Computed values

Formula, Symmetry, Method, Result
IrHCl6, C2/m, r2SCAN+rVV10, mean atoms-in-molecules (AIM) basin volume for Ir 13.5 Å3; mean atoms-in-molecules (AIM) basin volume for H 2.4 Å3; mean atoms-in-molecules (AIM) basin volume for Cl 26.1 Å3
Ga2PdNiTi2Li2, "P-4m2, #115", DFT-r2SCAN, mean atoms-in-molecules (AIM) basin volume for Li 3.0 Å3; mean atoms-in-molecules (AIM) basin volume for Ti 11.4 Å3; mean atoms-in-molecules (AIM) basin volume for Ni 18.2 Å3; mean atoms-in-molecules (AIM) basin volume for Pd 23.2 Å3; mean atoms-in-molecules (AIM) basin volume for Ga 18.3 Å3
KAl(BH4)4, Fddd, DFT-r2SCAN, mean atoms-in-molecules (AIM) basin volume for K 22.2 Å3; mean atoms-in-molecules (AIM) basin volume for Al 4.0 Å3; mean atoms-in-molecules (AIM) basin volume for B 3.8 Å3; mean atoms-in-molecules (AIM) basin volume for H 10.7 Å3
RhCoV2, "P4/mmm, #123", DFT-r2SCAN, mean atoms-in-molecules (AIM) basin volume for V 10.0 Å3; mean atoms-in-molecules (AIM) basin volume for Co 13.0 Å3; mean atoms-in-molecules (AIM) basin volume for Rh 17.4 Å3
K2AgMgBr5, Cmc21, r2SCAN+rVV10, mean atoms-in-molecules (AIM) basin volume for K 21.0 Å3; mean atoms-in-molecules (AIM) basin volume for Ag 22.0 Å3; mean atoms-in-molecules (AIM) basin volume for Mg 6.2 Å3; mean atoms-in-molecules (AIM) basin volume for Br 38.2 Å3
MnPt12In3, P4/mmm, DFT-r2SCAN, mean atoms-in-molecules (AIM) basin volume for Mn 9.7 Å3; mean atoms-in-molecules (AIM) basin volume for Pt 17.2 Å3; mean atoms-in-molecules (AIM) basin volume for In 12.7 Å3
Ruddlesden-Popper Cu2K3F7, -, r2SCAN+U, mean atoms-in-molecules (AIM) basin volume for K 18.5 Å3; mean atoms-in-molecules (AIM) basin volume for Cu 8.5 Å3; mean atoms-in-molecules (AIM) basin volume for F 14.1 Å3
InZn3Y2, "Fmmm, #69", DFT-r2SCAN, mean atoms-in-molecules (AIM) basin volume for Y 16.9 Å3; mean atoms-in-molecules (AIM) basin volume for Zn 21.8 Å3; mean atoms-in-molecules (AIM) basin volume for In 29.1 Å3
Ti6C2O2N, "C2/m, #12", DFT-r2SCAN, mean atoms-in-molecules (AIM) basin volume for Ti 9.8 Å3; mean atoms-in-molecules (AIM) basin volume for C 12.6 Å3; mean atoms-in-molecules (AIM) basin volume for O 10.8 Å3; mean atoms-in-molecules (AIM) basin volume for N 11.4 Å3
YNiIn4, Cmcm, DFT-r2SCAN, mean atoms-in-molecules (AIM) basin volume for Y 17.8 Å3; mean atoms-in-molecules (AIM) basin volume for Ni 16.6 Å3; mean atoms-in-molecules (AIM) basin volume for In 24.0 Å3
AuLa5Se4, "Immm, #71", r2SCAN+rVV10, mean atoms-in-molecules (AIM) basin volume for La 23.4 Å3; mean atoms-in-molecules (AIM) basin volume for Au 37.0 Å3; mean atoms-in-molecules (AIM) basin volume for Se 33.0 Å3
ZrCaAs, "I4/mmm, #139", DFT-r2SCAN, mean atoms-in-molecules (AIM) basin volume for Ca 14.8 Å3; mean atoms-in-molecules (AIM) basin volume for Zr 19.8 Å3; mean atoms-in-molecules (AIM) basin volume for As 35.2 Å3
VRuSrO6, "P3, #143", DFT-r2SCAN, mean atoms-in-molecules (AIM) basin volume for Sr 17.5 Å3; mean atoms-in-molecules (AIM) basin volume for Ru 10.1 Å3; mean atoms-in-molecules (AIM) basin volume for V 6.3 Å3; mean atoms-in-molecules (AIM) basin volume for O 14.4 Å3
Co3OF5, "P-1, #2", r2SCAN+U, mean atoms-in-molecules (AIM) basin volume for Co 8.7 Å3; mean atoms-in-molecules (AIM) basin volume for O 13.0 Å3; mean atoms-in-molecules (AIM) basin volume for F 12.4 Å3
Al15AuPt4La5, "I4mm, #107", DFT-r2SCAN, mean atoms-in-molecules (AIM) basin volume for La 22.5 Å3; mean atoms-in-molecules (AIM) basin volume for Pt 36.2 Å3; mean atoms-in-molecules (AIM) basin volume for Au 35.5 Å3; mean atoms-in-molecules (AIM) basin volume for Al 14.6 Å3
AgTaO5Se, "Pbcm, #57", DFT-r2SCAN, mean atoms-in-molecules (AIM) basin volume for Ag 19.3 Å3; mean atoms-in-molecules (AIM) basin volume for Ta 9.2 Å3; mean atoms-in-molecules (AIM) basin volume for Se 15.1 Å3; mean atoms-in-molecules (AIM) basin volume for O 14.2 Å3
Al2K2Si3S10, "Fdd2, #43", r2SCAN+rVV10, mean atoms-in-molecules (AIM) basin volume for K 23.4 Å3; mean atoms-in-molecules (AIM) basin volume for Al 5.2 Å3; mean atoms-in-molecules (AIM) basin volume for Si 5.7 Å3; mean atoms-in-molecules (AIM) basin volume for S 33.9 Å3
Zn2Mg3Sr, "C2/m, #12", DFT-r2SCAN, mean atoms-in-molecules (AIM) basin volume for Sr 22.6 Å3; mean atoms-in-molecules (AIM) basin volume for Mg 11.5 Å3; mean atoms-in-molecules (AIM) basin volume for Zn 44.0 Å3
K3NaTc2O8, C2/m, DFT-r2SCAN, mean atoms-in-molecules (AIM) basin volume for K 19.5 Å3; mean atoms-in-molecules (AIM) basin volume for Na 8.1 Å3; mean atoms-in-molecules (AIM) basin volume for Tc 11.9 Å3; mean atoms-in-molecules (AIM) basin volume for O 17.9 Å3
Zn2BO4H, "P21, #4", DFT-r2SCAN, mean atoms-in-molecules (AIM) basin volume for Zn 11.1 Å3; mean atoms-in-molecules (AIM) basin volume for H 2.1 Å3; mean atoms-in-molecules (AIM) basin volume for B 1.7 Å3; mean atoms-in-molecules (AIM) basin volume for O 16.6 Å3
URhSi, Pnma, DFT-r2SCAN, mean atoms-in-molecules (AIM) basin volume for U 20.1 Å3; mean atoms-in-molecules (AIM) basin volume for Rh 18.7 Å3; mean atoms-in-molecules (AIM) basin volume for Si 15.3 Å3
CuNi5Mg6, "Cmmm, #65", DFT-r2SCAN, mean atoms-in-molecules (AIM) basin volume for Mg 5.4 Å3; mean atoms-in-molecules (AIM) basin volume for Ni 22.6 Å3; mean atoms-in-molecules (AIM) basin volume for Cu 22.0 Å3
Rb3LaSc2Se6, C2/m, r2SCAN+rVV10, mean atoms-in-molecules (AIM) basin volume for Rb 28.0 Å3; mean atoms-in-molecules (AIM) basin volume for La 21.8 Å3; mean atoms-in-molecules (AIM) basin volume for Sc 11.2 Å3; mean atoms-in-molecules (AIM) basin volume for Se 37.3 Å3
TiRb2TeSe2, "C2/m, #12", r2SCAN+rVV10, mean atoms-in-molecules (AIM) basin volume for Rb 30.4 Å3; mean atoms-in-molecules (AIM) basin volume for Ti 11.6 Å3; mean atoms-in-molecules (AIM) basin volume for Te 56.5 Å3; mean atoms-in-molecules (AIM) basin volume for Se 45.0 Å3
magnesium orthogermanate (Mg2GeO4), "Imma, #74", DFT-r2SCAN, mean atoms-in-molecules (AIM) basin volume for Mg 4.8 Å3; mean atoms-in-molecules (AIM) basin volume for Ge 6.3 Å3; mean atoms-in-molecules (AIM) basin volume for O 14.1 Å3
Zr2Ag3F14, "P-1, #2", DFT-r2SCAN, mean atoms-in-molecules (AIM) basin volume for Ag 15.3 Å3; mean atoms-in-molecules (AIM) basin volume for Zr 9.6 Å3; mean atoms-in-molecules (AIM) basin volume for F 15.2 Å3
Ba5Si2As, "I4/mcm, #140", DFT-r2SCAN, mean atoms-in-molecules (AIM) basin volume for Ba 32.8 Å3; mean atoms-in-molecules (AIM) basin volume for Si 39.1 Å3; mean atoms-in-molecules (AIM) basin volume for As 48.7 Å3
C2H8MnN10, "P21, #4", r2SCAN+rVV10, mean atoms-in-molecules (AIM) basin volume for Mn 9.8 Å3; mean atoms-in-molecules (AIM) basin volume for C 9.8 Å3; mean atoms-in-molecules (AIM) basin volume for N 13.7 Å3; mean atoms-in-molecules (AIM) basin volume for H 5.1 Å3
GaAlSe2, C2/c, r2SCAN+rVV10, mean atoms-in-molecules (AIM) basin volume for Ga 25.4 Å3; mean atoms-in-molecules (AIM) basin volume for Al 6.2 Å3; mean atoms-in-molecules (AIM) basin volume for Se 36.9 Å3
RhY3Si3, "Pnma, #62", DFT-r2SCAN, mean atoms-in-molecules (AIM) basin volume for Y 15.9 Å3; mean atoms-in-molecules (AIM) basin volume for Rh 23.6 Å3; mean atoms-in-molecules (AIM) basin volume for Si 22.8 Å3
GaAu2Ag3, "Pmm2, #25", DFT-r2SCAN, mean atoms-in-molecules (AIM) basin volume for Ag 16.4 Å3; mean atoms-in-molecules (AIM) basin volume for Au 19.9 Å3; mean atoms-in-molecules (AIM) basin volume for Ga 14.6 Å3
LaPt2GeSb, P21/m, DFT-r2SCAN, mean atoms-in-molecules (AIM) basin volume for La 21.9 Å3; mean atoms-in-molecules (AIM) basin volume for Pt 23.1 Å3; mean atoms-in-molecules (AIM) basin volume for Ge 16.1 Å3; mean atoms-in-molecules (AIM) basin volume for Sb 21.4 Å3